Q: What does r²SCAN give for In on Ga's site at the extrinsic stacking fault on (0001) in GaN (P63mc) (charge 0) (remark: not checked against measurements)?
A: The segregation energy at the site closest to the fault plane (negative = bound) is 0.010 eV, the minimum segregation energy among sites near the fault, negative if attractive is -0.002 eV and the Δγ per 1% of sites (dilute random solution estimate) is 1.1 mJ/m².

Task: estimate the ωB97M-V//r2SCAN+rVV10 result for the ligand transfer F* + TiCl4 → Cl* + TiFCl3, which hands Cl to a top Zn atom (originally bonded to 4 F and 1 O; already with 1 Cl in place of as many F) on fluorinated wurtzite ZnO(10-10), with 11.9 F per nm² (1.34 nm² cell) (remark: r2SCAN+rVV10 missed its lab check on barriers; no saddle was found; the barrier from the intact adsorbed state is unknown; the surface is metastable, as it has a lower form).
Answer: overall activation energy with desorption included, taken as the largest climb from any state to a later one 0.84 eV

Q: What does r2SCAN on r2SCAN+rVV10 geometries give for a surface Ir atom (bonded to 9 Ir, and to Cl of the adsorbate; level with the adsorbate-free surface's top heavy atom; one of 6 alike) beside reacted SnCl4 (split into Cl3Sn (on Ir) and Cl (on Ir)) on bare Ir(111) surface (at a coverage of 0.98/nm²) (remark: other products may be lower)?
A: The Ir Bader charge (ground state) is 0.05 e, the final-state partial charge on Ir from Bader analysis, including the charge of the core hole is -0.11 e and the max–min spread in initial-state Ir 4f7/2 chemical shifts among like atoms is 0.17 eV.

Task: estimate the r2SCAN with spin–orbit coupling + Boltzmann transport with a constant mean free path result for luberoite (Pt$_5$Se$_4$) (DFT-r2SCAN optimised structure, b$_0$ < a$_0$ < c$_0$) (remark: not checked against measurements).
Answer: orbital magnetoresistance with the field perpendicular to the current (three-axis average, field × mean free path = 100 T nm) 3.2 %, orbital magnetoresistance with the field perpendicular to the current (three-axis average, field × mean free path = 1000 T nm) 88 %, longitudinal orbital magnetoresistance Δρ/ρ at Bℓ = 100 T nm, averaged over three axes 2.0 % and longitudinal orbital magnetoresistance Δρ/ρ at Bℓ = 1000 T nm, averaged over three axes 44 %

Q: What does r²SCAN give for interstitial hydrogen in amorphous indium gallium tin oxide (In:Ga:Sn = 4:1:1) (defect charge -1, OH group bound through O to Ga, Sn and In at 2.01, 2.21 and 2.39 Å, respectively, next-nearest O at 1.42 Å from H) (remark: a learned potential made the glass; this method's wavenumbers just missed their lab check)?
A: The calculated harmonic O-H stretch frequency is 2459 1/cm, the d(O–H) is 1.030 Å and the Bader charge of the hydrogen atom is 0.63 e.

Q: What does r2SCAN+rVV10 give for a freestanding (101)-oriented rutile GeO$_2$ (P42/mnm) film 4 cation layers thick (nothing adsorbed on either face) (remark: this method missed its lab check)?
A: The cation layer 1–2 spacing change vs. bulk (layer 1 at surface, avg. of both sides) is -0.4 % and the cation layer 2–3 spacing change vs. bulk (layer 1 at surface, avg. of both sides) is 0.8 %.

Q: What does r²SCAN give for the (Li$_{Ga}$ + Cl$_{O}$) complex in monoclinic Ga$_2$O$_3$ (most stable geometry for each charge state) (remark: not checked against measurements)?
A: The (0/1+) donor level above the valence band is 0.31 eV, the ∂(ε(+1/0) − E$_{VBM}$)/∂P is -9 meV/GPa and the d[E$_C$ − ε(+1/0)]/dP is 54 meV/GPa.

Q: What does LAK give for L12 TiPd$_3$ (Pm$\bar{3}$m, #221) (r2SCAN-optimized geometry)?
A: The average carrier speed at the Fermi level is 4.55 ×10⁵ m/s.